Calculated properties

| formula | symmetry | case | theory | remark | result |
|---|---|---|---|---|---|
| rhombohedral LaAlO3 | R-3c | In on Al's site | r2SCAN with HSE06 band edges + a polaron self-interaction correction | such peaks were too low in GaN | emission peak if radiative (electron capture at charge +1) 3.78 eV |
| 4H-SiC | P63mc | aluminum-boron pair (AlSi–BC), 4H polytype, charge +4, C3v symmetry, local vibrational mode: the highest of 2, mostly of atoms other than the defect's B, 2-fold degenerate, in a phonon gap | PBEsol at r2SCAN's lattice | its lab check passed, but had no case like this | harmonic wavenumber 682 cm-1 |